DFT results

formula; system; method; remark; result
an O vacancy near the interface of SiO2 on Si0.75Ge0.25(001) strained to Si; 0.4 Å into the amorphous SiO2 from interface 1, at a site bonded to 2 Si; HSE06; "one site in one model; this method missed its lab check"; a_iso (29Si, atom with the most spin, q = +1) -433.2 MHz
V_Si plus added H close to the interface between Si4O5N2 and Si(001); 3.4 Å into the Si from interface 1; HSE06; "one site in one model; this method missed its lab check"; a_iso (29Si, atom with the most spin, q = -2) -697.3 MHz
a Ge vacancy near the interface of pseudomorphic Si on Si0.75Ge0.25(001); 2.1 Å into the Si0.75Ge0.25 from interface 1, at a site bonded to 4 Si; HSE06; "one site in one model; this method missed its lab check"; a_iso (29Si, atom with the most spin, q = +1) -272.7 MHz
O vacancy with 2 La in place of 2 Hf beside it near the interface of orthorhombic HfO2(100) on amorphous SiO2; 0.3 Å into the orthorhombic HfO2 from interface 1; HSE06; "one site in one model; this method missed its lab check"; a_iso (29Si, atom with the most spin, q = -1) -1429.8 MHz
C dangling bond (backed by three Si, a C adatom over a second-layer C) with P in place of the C near the interface of SiO2 on the polar faces of 4H-SiC; 0.4 Å into the amorphous SiO2 from interface 1, the Si face, (0001), of 4H-SiC against SiO2; HSE06; "one site in one model; this method missed its lab check"; a_iso (29Si, atom with the most spin, q = -1) -776.2 MHz